{"compound": "the aqueous cleavage of the Si-O bond of Si(CH3)2(OH)-OSiH3 (a cluster model of a low-k organosilicate) by HF with HCl", "system": "3 further explicit waters, etchant at 1 mol/L, its parts already together, an alternative to the lowest path found, associative path", "method": "LC-ωPBE-D3(BJ)/SMD//B3LYP-D4", "remark": "this method missed its lab check", "Gibbs free energy barrier at 25 °C (largest rise from the reactants or any preceding minimum) [kJ mol⁻¹]": 66.5}
{"compound": "amorphous InGaZnO_x (In/Ga/Zn molar ratio 1/4/1)", "system": "Zn atom (bonded to 5 O; 3.93 Å from the defect) at interstitial H (charge -1; as H on metal; nearest metals In at 1.9 Å, In at 2.1 Å, Ga at 2.8 Å, In at 3.0 Å and Ga at 3.0 Å)", "method": "HSE06 on r2SCAN geometries", "remark": "such values missed their lab check; a learned potential made the glass; usually not the lowest form at this charge", "zinc-67 quadrupolar coupling C_Q [MHz]": -16.6}
{"compound": "wurtzite CdS", "space_group": "P63mc", "system": "vanadium (V, which isn't a vacancy) on Cd's site", "method": "DD-RSH-CAM", "remark": "this method missed its lab check", "highest thermodynamically stable charge state [e]": 1, "lowest stable charge state [e]": 0.00}
{"compound": "the reaction Rh(acac)(CO)2* → Rh(CH3C(O)CHC(CH2)O)(CO)2* + H* on Rh(211) precovered with 11.2 H per nm²", "system": "1.78 nm² cell, acac: acetylacetonate", "method": "harmonic transition-state theory on rev-vdW-DF2", "remark": "this method missed its lab check on clean surfaces' barriers; the barrier may be too high, as the path starts above the reactants' lowest state; may be too fast, as any rise to the separated fragments isn't counted", "200 °C forward rate constant, log10(k/s⁻¹)": 5.0, "300 °C forward rate constant, log10(k/s⁻¹)": 6.3, "400 °C forward rate constant, log10(k/s⁻¹)": 7.1, "log10 of the reactive sticking probability at 300 °C, assuming no blocking by the layer": 0.0}
{"compound": "amorphous InGaZnO_x (In/Ga/Zn molar ratio 1/2/1)", "system": "In atom (with a share of the trapped electrons; neighbours O at 2.12 and 2.40 Å; nearest metal Zn at 3.06 Å; 2.96 Å from the defect) at interstitial H (charge -1; as a hydroxyl; nearest metals Ga at 2.4 Å, Zn at 2.6 Å, In at 3.0 Å, Ga at 3.1 Å and Ga at 3.5 Å)", "method": "r²SCAN", "remark": "not checked against measurements; a learned potential made the glass; it may ionize in a larger cell; metals trap two of the electrons, and in HSE06 such forms are almost never as stable as charge +1; without the cell's charged background, about 0.2 eV higher per unit of positive charge; with the core hole its sign may differ", "initial-state In 1s core-level binding energy shift relative to the In average in the defect-free film [eV]": -0.04, "defect-induced initial-state shift in the In 1s binding energy of the same atom [eV]": -0.48}
{"compound": "α-cristobalite SiO2(101) slab with 4.9 single Si–OH groups per square nanometer of surface", "system": "reaction Ga-O-H* + Ti(OMe)4 → Ga-O-Ti(OMe)3* + MeOH (next cycle's ligand exchange; following O-H* + GaMe3 → O-GaMe2* + CH4 and then O-GaMe2* + H2O → O-GaMe(OH)* + CH4 and then O-GaMe(OH)* + H2O → O-Ga(OH)2* + CH4; the grafted Ga is bonded to one O and one OH of the surface), A_cell = 1.63 nm²", "method": "rev-vdW-DF2//r2SCAN+rVV10", "remark": "not checked against measurements; includes a rearrangement of the surface; other bonds change too; the reference surface relaxed to a lower form; the starting fragment isn't quite the equation's", "energy change on reactant adsorption (adsorbed minus separated) [eV]": -1.37}
{"compound": "hydroxyl-covered hexagonal La2O3(0001) bearing 10.0 OH groups per square nanometer", "system": "reacted ClF3 (split into ClF2 (on La) and F (on La)), surface coverage 0.83 nm⁻²", "method": "r2SCAN on r2SCAN+rVV10 geometries", "remark": "one of several forms of this termination; the surface is metastable, as it has a lower form; other products may be lower", "ΔE_vac (adsorbate-covered minus adsorbate-free surface) [eV]": 1.30}
{"compound": "beta-gallium sesquioxide", "system": "vacancy on the O sublattice next to Al incorporated on the Ga sublattice, CN(Ga site) = 6 O at 2.00 Å on average, CN(O site) = 4 Ga at 2.01 Å on average, total moment 0 μ_B in the +2 charge state and 1 μ_B in the +1 charge state, using the metastable structure of the +1 charge state", "method": "r²SCAN", "remark": "one charge is never the lowest (negative U); it has rearranged away from the named sites; the pair isn't bound at some charges; this method missed its lab check", "(2+/1+) double donor level above the valence band [eV]": 2.93, "(2+/1+) double donor level below the conduction band [eV]": 0.09}
{"compound": "amorphous InGaZnO_x (In/Ga/Zn molar ratio 1/1/2)", "system": "hydroxyl's O at interstitial H (charge +1)", "method": "HSE06 ΔSCF on r2SCAN geometries", "remark": "a learned potential made the glass; some sites include a lasting rearrangement of the glass", "site-to-site variation (1σ) in the O 1s core-level shift across 34 sites [eV]": 0.42}
{"compound": "an extra Br atom in amorphous Ti42Si8N50", "system": "in one cell, at the highest saddle of the easiest endless path, with nearby atoms Ti 2.33, Si 2.39, Ti 2.49, Ti 2.55, N 2.60, N 2.65, N 2.66 Å away, without zero-point energy", "method": "PBEsol on rescaled r2SCAN geometries", "remark": "not checked against measurements; an unconverged hop may be higher; for H in metallic glasses such barriers are mostly above the measured ones; a learned potential made the glass", "per-atom activation energy of the permeation coefficient with Br2 gas as the reference state [eV]": 3.22}
{"compound": "amorphous InGaZnO4 with 6.9 OH per nm²", "system": "surface O atom (bonded to Ga and In, and to Ga of the adsorbate; 0.4 Å below the adsorbate-free surface's top heavy atom; one of 2 alike) beside the adsorbed product of the step O-H* + O-GaMe2* → (O)2GaMe* + CH4 (earlier: GaMe3 binds at O-H and loses Me as CH4), coverage 0.86 per nm²", "method": "r2SCAN ΔSCF on r2SCAN+rVV10 geometries", "remark": "its lab check passed, but had no case like this; one small patch, and a learned potential made the glass; the surface is metastable, as it has a lower form; the product may have lower forms", "EB(O 1s) (adsorbate-free surface E_vac = 0, calibrated to one experimental line) [eV]": 535.26, "O 1s CLS relative to the substrate component [eV]": 0.71, "O 1s CLS in the initial-state approximation, relative to the substrate peak [eV]": 0.32, "ΔBE_final(O 1s) vs. substrate peak [eV]": 0.39}
{"compound": "TaN", "space_group": "P-6m2", "system": "cleavage through a sheet of interstitial O in the (10-10) plane, WC-type structure, 2.95 O per nm² or 1 per 4 primitive cells of the plane, neutral cell, cut between atomic planes 1.70 Å apart, with N outermost on one side and Ta on the other, with O in the crystal before cleaving", "method": "r²SCAN", "remark": "r2SCAN probably overstates the clean faces' magnetism", "Bader charge on O [e]": -1.16, "minimum O-Ta distance [Å]": 1.863, "expansion perpendicular to the sheet [Å]": 0.20}
{"compound": "o-hafnium(IV) oxide", "space_group": "Pca2_1", "system": "Si incorporated on the Hf sublattice, total spin moment of 1 μB in the -1 charge state and 0 μB in the -2 charge state", "method": "HSE", "remark": "such barriers missed their lab check, and real ones can be far lower", "classical barrier to electron trapping by the defect in charge state -1, from configuration-coordinate curves [eV]": 0.00, "Marcus activation energy for electron capture by the defect in charge state -1 [eV]": 0.01}
{"compound": "product complex of the gas-phase ligand exchange MoO2(acac)2 + SiH2I2 → MoO2(acac)I + SiH2IOC(CH3)(CHC(CH3)(O))", "system": "singlet; acac: acetylacetonate", "method": "PBE0-D3(BJ)//ωB97X-D3(BJ)", "remark": "not checked against measurements", "enthalpy at 298 K with respect to the infinitely separated reactants [kJ mol⁻¹]": -48.0}
{"compound": "•N≡Ga3 dangling bond with an added H, near the interface of Si3N4 on GaN(1-100)", "system": "d_int = 1.1 Å (in GaN, from interface #2)", "method": "r²SCAN", "remark": "one site in one model; this method missed its lab check", "equilibrium N-H bond length, charge state 0 [Å]": 1.021, "harmonic N–H stretching wavenumber in charge state 0 [cm^-1]": 3389, "anharmonically corrected N-H stretching frequency, q = 0 [cm^-1]": 3213, "harmonic N-D stretch wavenumber at charge state 0 [cm^-1]": 2476, "anharmonic N-D stretch wavenumber at charge state 0 [cm^-1]": 2382}
{"compound": "NiCl2(10-14) with one added NiCl2 unit", "system": "reaction Ni* + 2 Cl* + 2 H2(g) → NiH2(g) + 2 HCl(g) at the added Ni atom (originally bonded to 4 Cl), 1.44 nm² cell", "method": "ωB97M-V//r2SCAN+rVV10", "remark": "r2SCAN+rVV10 missed its lab check on which materials etch; another spin state is close in energy", "overall reaction energy, normalized per atom removed [eV]": 4.31}